First-principles data

Calculations on YbNi$_{2}$AsP in Fmm2, orthorhombic with r2SCAN yield a mass density of 8.903 g cm⁻³, an average nearest-neighbor distance ⟨d$_{NN}$⟩ of 2.413 angstrom, an average bond length from P to its 5 closest atoms of 2.275 angstrom and an average bond length from As to its 5 closest atoms of 2.372 angstrom.
With GW (G0W0 from r2SCAN), we obtain for ordered Si$_{0.5}$Ge$_{0.1}$Sn$_{0.4}$ in I$\bar{4}$m2, tetragonal a theoretical largest energy gap near the Fermi level of 0.707 eV and a theoretical E$_{gap}$ (HOMO-LUMO) of 0.707 eV.
With PBEsol, we obtain for V$_{2}$AlC (vanadium aluminum carbide) in R3m, rhombohedral a bulk modulus B of 181 GPa. In experiments on V2AlC (P63/mmc), the bulk modulus is 152 GPa (sound velocities).
With PBEsol, we obtain for Ti substituting for vanadium (Ti$_{\mathrm{V}}$) (site 2 of 3) in V$_{5}$Al in C2/m, monoclinic (1/20 substitution) a density of states within about 0.4 eV of the Fermi energy of 1.099 states/eV per atom.
Calculations on Ti$_{2}$Nb$_{2}$MoNi in P4mm, tetragonal with HSEsol yield a density of states within about 0.4 eV of the Fermi energy of 0.757 states/eV per atom and an enthalpy of mixing ΔH$_{mix}$ from the P4/mmm end members Ti$_{4}$MoNi and Nb$_{4}$MoNi of -29.76 meV per atom.
With PET-MAD-S 1.6 (machine-learned potential), we obtain for the (0001) surface of WPt$_{3}$ in P6$_{3}$/mmc, hexagonal (film thickness 9.2 Å) a specific surface energy of 1.89 J m-2.
With r2SCAN, we obtain for Bi substituting for Zn (Bi$_{\mathrm{Zn}}$) in Mg$_{2}$ZnO$_{3}$ in P$\bar{3}$m1, trigonal (1/4 substitution) a substitution energy E$_{sub}$ of 5.72 eV.
Calculations on BaMgO$_{2}$ in P3$_{1}$21, trigonal with LAK yield a volume of 17.3 A^3/atom.
Calculations on a neutral vacant W site (Va$_{\mathrm{W}}$) (next to 3 Mo and 5 W) in W$_{4}$Mo$_{3}$ in C2/m, monoclinic (28-atom supercell, Mo-rich conditions) with PBEsol yield a formation energy E$_{f}$ of 3.32 eV.
Calculations on a neutral vacant Sn site (Va$_{\mathrm{Sn}}$) (site 1 of 2) in ordered SnW$_{0.5}$Mo$_{0.5}$S$_{4}$ in P3m1, trigonal (36-atom host supercell, chemical potentials taken from the elemental phases) with rVV10 yield a formation energy E$_{f}$ of 2.94 eV.
Calculations on In substituting for Mg (In$_{\mathrm{Mg}}$) in MgPt$_{2}$Al in I4/mmm, tetragonal (1/8 substitution) with optB88-vdW yield a density of states within about 0.4 eV of the Fermi energy of 0.331 states/eV per atom.
With HSE06, we obtain for a neutral vacant Pt site (Va$_{\mathrm{Pt}}$) (11-fold site) in Pt$_{5}$SiBi in P4/mmm, tetragonal (28 atoms per supercell) a density of states within about 0.4 eV of the Fermi energy of 0.338 states/eV per atom.
With r2SCAN, we obtain for a neutral vacant O site (Va$_{\mathrm{O}}$) in Cs$_{5}$CuO$_{2}$Te in P4/mmm, tetragonal (36-atom host supercell, chemical potentials taken from the elemental phases) a formation energy E$_{f}$ of 4.55 eV.
With LDA, we obtain for Ag substituting for Zn (Ag$_{\mathrm{Zn}}$) in CaAu$_{2}$Zn$_{2}$Ga$_{2}$ in R$\bar{3}$m, rhombohedral (1/8 substitution) a density of states within about 0.4 eV of the Fermi energy of 0.356 states/eV per atom.
Calculations on a neutral O vacancy in Sr3LaFe4O12 in Im-3m (40-atom cell) with BEEF-vdW (remark: doubtful) yield a M$_{tot}$ per cell of 27.05 μB.
Calculations on the (100) surface of Y$_{3}$Sc$_{2}$InN$_{6}$ in C2/m, monoclinic (film thickness 10.0 Å) with HSE06 yield an E$_{vac}$ − E$_{CBM}$ of 1.89 eV.
With PBEsol+D3(BJ), we obtain for As$_{2}$S$_{2}$O in C2, monoclinic an electron effective mass m* of 0.39 m0.
Calculations on neutral Ir on the In site (Ir$_{\mathrm{In}}$) in MgIr$_{2}$In in P4/mmm, tetragonal (32 atoms per supercell) with HSE06 yield a density of states within about 0.4 eV of the Fermi energy of 0.303 states/eV per atom.
Calculations on the (010) surface of Li$_{5}$NBr$_{2}$ in Immm, orthorhombic (film thickness 12.0 Å) with PBEsol yield an average nearest-neighbor distance ⟨d$_{NN}$⟩ of 2.049 angstrom, a height difference between the highest and lowest nuclei in the film of 10.80 angstrom and a minimum distance between any two atoms of 1.850 angstrom.
Calculations on GaAl2AsSb2 in I-4m2 with PBEsol yield a bulk modulus B of 58 GPa.
Calculations on the (110) surface of Y$_{3}$Ag$_{2}$In in P4/mmm, tetragonal (film thickness 7.6 Å) with SevenNet-l3i5 (machine-learned potential) yield a specific surface energy of 0.66 J m-2.
With MACE-MPA-0+D3(BJ) (machine-learned potential), we obtain for LuHOSe in P2$_{1}$/m, monoclinic a Hill shear modulus of 28.09 GPa, a VRH-averaged elastic modulus E of 73.69 GPa, a Voigt-Reuss-Hill Poisson ratio ν$_{VRH}$ of 0.311, a longitudinal acoustic velocity (polycrystalline average) of 3.740 km s⁻¹, a shear sound speed (polycrystalline) of 1.958 km s⁻¹ and a θ$_{D}$ from elastic constants of 262.4 K.
Calculations on Si substituting for As (Si$_{\mathrm{As}}$) in Sr$_{5}$BiAs$_{2}$ in Fmmm, orthorhombic (1/8 substitution) with HSE06 yield a density of states within about 0.4 eV of the Fermi energy of 0.267 states/eV per atom.
With PBEsol, we obtain for Al substituting for Li in ferroelectric LiNbO3 in R3c (1 in 8) (remark: doubtful: the cell isn't fully relaxed) a M$_{tot}$ per cell of 0.002 μB and a maximum site-projected spin moment of 0.000 μB.
Calculations on neutral Cu on the Al site (Cu$_{\mathrm{Al}}$) in Y$_{3}$Cu$_{2}$Al in P4/mmm, tetragonal (24 atoms per supercell) with PBEsol yield a density of states within about 0.4 eV of the Fermi energy of 0.773 states/eV per atom.
Calculations on a neutral As-on-Ga antisite (site 3 of 4) in Ga4Al3P4As3 in R3m (42-atom cell, from the pure elements) with HSE06 (remark: doubtful: it includes the strain energy of another functional's geometry) yield a formation energy E$_{f}$ of 2.80 eV.
Calculations on a neutral vacant C site (Va$_{\mathrm{C}}$) (site 8 of 9) in Ge$_{5}$Si$_{2}$C$_{9}$ in Pm, monoclinic (32-atom host supercell, chemical potentials taken from the elemental phases) with HSE06 (remark: doubtful: it includes the strain energy of another functional's geometry) yield a formation energy E$_{f}$ of 0.05 eV.
Calculations on a sheet of VPt3S3Se5 in Cm (1 layer) with rVV10 yield a net spin moment of 0.08 μ_B/atom.
Calculations on the (11-20) surface of K4NaAt5 in R-3m (7.5 Å film) with PBEsol yield an ionization energy of 5.00 eV.
With PBEsol, we obtain for copper molybdate-III (remark: not the ground state) a spin polarization ratio near the Fermi energy of -15.13 % and a maximum site-projected spin moment of 0.540 μB.
Calculations on a (110)-cut slab of Sr$_{4}$Mg$_{3}$Ag (slab thickness of about 11 Å, surface indexed in the ordered cell) with PBEsol yield a theoretical band gap of 0.00 eV.
With AM05, we obtain for Pb substituting for Ti (Pb$_{\mathrm{Ti}}$) in C54-titanium disilicide (1/12 substitution) a density of states within about 0.4 eV of the Fermi energy of 0.402 states/eV per atom.